First-principles data

compound & case & functional & remark & transition-state energy relative to the adsorbed products [eV] \\
\hline
Mo(110) at a terrace loading of 5.4 Cl/nm² & etch step *MoO2 + *Cl → MoO2Cl(g) (the Mo is an adatom, and takes Cl from the terrace), 1.12 nm² supercell & RPBE//r2SCAN+rVV10 & not checked against measurements; a lower path may exist; the product is barely a minimum & 0.07 \\